{"compound": "C40 TiSi2", "space_group": "P6222", "system": "(0001) surface, 8.7 Å film", "method": "TM", "work function [eV]": 3.84, "experiment": "TiSi2 (Fddd): work function = 3.95 eV"}
{"compound": "AgAu2RhSc4", "space_group": "R-3m", "system": "(11-20) surface, 11.8 Å film", "method": "r²SCAN+SOC", "work function [eV]": 3.59}
{"compound": "CrW2", "space_group": "Cmcm", "system": "(001) surface, 4.3 Å film", "method": "DFT (LDA)", "work function [eV]": 4.88}
{"compound": "NbSn2", "space_group": "I4/mmm", "system": "(100) surface, 9.1 Å film", "method": "AM05", "work function [eV]": 4.03}
{"compound": "Fe3Pt", "space_group": "I4/mmm", "system": "(100) surface, 3.7 Å film", "method": "hybrid DFT (HSE06)", "remark": "doubtful: the run may have ended in a false, metastable or unconverged electronic or spin state", "work function [eV]": 4.50}
{"compound": "GaAuZr", "system": "(110)-oriented film, about 13 Å thick, with In for the outermost Ga", "method": "DFT (r2SCAN)", "work function [eV]": 4.16}
{"compound": "Zr2YN3", "space_group": "P-3m1", "system": "(11-20) surface, 9.8 Å film", "method": "DFT (LDA)", "work function [eV]": 2.36}
{"compound": "Y2Sc2AlN5", "space_group": "C2/m", "system": "(100) surface, 14.1 Å film", "method": "DFT (PBEsol)", "work function [eV]": 2.97}
{"compound": "NbGe", "system": "(001)-oriented film, about 10 Å thick", "method": "MS-PBEl", "work function [eV]": 3.94}
{"compound": "Ga2Cu2ScY", "space_group": "P-3m1", "system": "(11-20) surface, 6.4 Å film", "method": "HSE12", "work function [eV]": 4.16}
{"compound": "Au6SrGe", "space_group": "R-3m", "system": "(10-10) surface, 9.9 Å film", "method": "WC", "work function [eV]": 4.12}
{"compound": "Fe5Cr4", "space_group": "I4/mmm", "system": "(110) surface, 11.8 Å film", "method": "DFT (r2SCAN)", "work function [eV]": 4.98}
{"compound": "ZrMoSi", "space_group": "Pnma", "system": "(100) surface, 10.4 Å film", "method": "DFT (PBEsol)", "work function [eV]": 3.22}
{"compound": "Zn4Rh2Mg3", "space_group": "C2/m", "system": "(100) surface, 8.3 Å film", "method": "hybrid DFT (HSE06)", "work function [eV]": 3.70}
{"compound": "Ti2CSb", "space_group": "P63/mmc", "system": "(10-10) surface, 5.6 Å film", "method": "DFT (PBEsol)", "work function [eV]": 3.24}
{"compound": "Sc4NiCu3", "space_group": "P4/mmm", "system": "(110) surface, 9.0 Å film", "method": "hybrid DFT (HSE06)", "work function [eV]": 3.45}